CdSb (Fm-3m) by r2SCAN => DOS near EF (about ±0.2 eV) 0.535 states/eV per atom, average Fermi velocity 10.51 10⁵ m/s
ordered Hg0.5Zn0.5F2 (No. 141) by LDA => computed energy gap 1.81 eV
ordered In0.5Ga0.5P (No. 156), +4.5% equibiaxial strain in (0001), other strain components zero by GW (G0W0 from PBE) => computed lowest direct bandgap 0.757 eV [expt.: unstrained In0.5Ga0.5P (alloy, F-43m): band gap 1.92 eV (298 K, totally disordered alloy, near 1:1 Ga:In)]
hexagonal BN by PBE => electron band mass 0.52 m₀
Bi6TeSe5 (No. 156), biaxially strained by -1.5% in the (0001) plane by PET-OMAD-S+D3(BJ) (machine-learned potential) => E(ε) − E(0) 1.820 meV per atom, mean in-plane stress (negative in compression) -0.714 GPa
Ga2MnGeO6 (No. 187) by PBEsol => atomic volume 10.8 Å³/atom
In2CuAg (No. 99) by r2SCAN (remark: doubtful: it includes the strain energy of another functional's geometry) => E_f 0.09 eV/atom
CuPtHf2 (No. 123) by PBE => atomic volume 17.8 Å³/atom
VNbTa4N6 (No. 174) by LDA => DOS near EF (about ±0.4 eV) 0.208 states/eV per atom
InGa3Al2As6 (P3m1) by HSE06@PBE => computed energy gap 1.04 eV
B2 AlRu (No. 221), uniaxial [001] strain of +1.6% by PBEsol => ρ_calc 8.020 g/cm3, mean nearest-neighbour (NN) spacing 2.583 Å, shortest bond length from Al to its first coordination sphere 2.583 Å, largest Al–ligand distance in the first coordination shell 2.583 Å, average Poisson strain -0.489 % [expt.: unstrained AlRu (B2, Pm-3m): density 7.95 g/cm³]
InScSi2O7 (No. 5) by LDA (remark: doubtful: it includes the strain energy of another functional's geometry) => E_f -3.07 eV/atom
Ru2MoTi (No. 123) by AM05 => computed energy gap 0.00 eV
Pd4Co2Fe (No. 166) by EAM (force field) => lowest optical-branch frequency at the BZ center (negative for an imaginary mode) 45.26 cm^-1
PbCdS2 (R3m) by PBE => atomic volume 30.8 Å³/atom
BiInSeTe2 (No. 160) by MACE-MPA-0 (machine-learned potential) (remark: doubtful: it includes the strain energy of another functional's geometry) => E_f -0.33 eV/atom